Simulation summary

## CuAgPt₂ (space group P4mm, no. 99)
PET-OMAD-S (machine-learned potential) results
remark: without LO-TO splitting
highest optical phonon frequency at Γ: 217 cm-1

## W₄C₃ (space group I4/mmm, no. 139)
GGA-PBEsol results
remark: without LO-TO splitting
highest optical phonon frequency at Γ: 728 cm-1

## AgGa3As2Se2 (space group P-4m2), +2.4% biaxial strain in the (110) plane
GGA-PBEsol results
remark: without LO-TO splitting
highest optical phonon frequency at Γ: 265 cm-1

## Bi₂BaO₄ (space group C2/m, no. 12), under an applied pressure of 6 GPa
MACE-MPA-0+D3(BJ) (machine-learned potential) results
remark: without LO-TO splitting
highest optical phonon frequency at Γ: 649 cm-1